Calculated properties

Formula & Symmetry & Case & Method & Result \\
\hline
eta-Sn4Au & Ccce, no. 68 & (001) slab, 6.5 Å film & PBEsol & WF 4.06 eV \\
TaNbC2 & Pmm2 & neutral Nb-on-Ta antisite, 32-atom cell & PBE & electronic density of states near the Fermi level (within about 0.4 eV) 0.737 states/eV per atom \\
FeCo & - & (110)-oriented film, about 10 Å thick & r2SCAN & magnetic moment per atom 2.35 Bohr magnetons per atom \\
CdZnS2 & P3m1 & (11-20) surface, 5.9 Å film & HSE06@PBE & electron affinity (EA) 3.51 eV \\
VScSr2O6 & I4/m, no. 87 & neutral vanadium-on-strontium antisite defect, 30-atom cell, from the pure elements & PBEsol & formation energy 3.46 eV \\
Mg3Zn3Te2Se4 & Cm & - & PBEsol & mean bond length at the Te site for 4-fold coordination 2.701 angstrom; mean bond length at the Se site for 4-fold coordination 2.515 angstrom \\
Sn3TiS7Se & Cm, no. 8 & isolated sheet, 2 layers & PBE+D3(BJ) & valence band maximum below the vacuum level 6.41 eV \\
B2 HgLi & - & - & MACE-MPA-0 (machine-learned potential) & bulk modulus K 29 GPa \\